W self-diffusion along the Σ5 (001) twist grain boundary in bcc W | PBEsol (remark: the same calculation in r2SCAN missed its lab check) | migration barrier of the W vacancy (along [310]): 0.82 eV | migration barrier of the W vacancy (along [-130]): 0.82 eV | migration barrier of the W self-interstitial (along [310]): 0.45 eV | migration barrier of the W self-interstitial (along [-130]): 0.45 eV